DFT results

formula; symmetry; functional; hole mass (harmonic mean over directions) [m_e]
AgPO₃; C2/m; mBJ; 1.409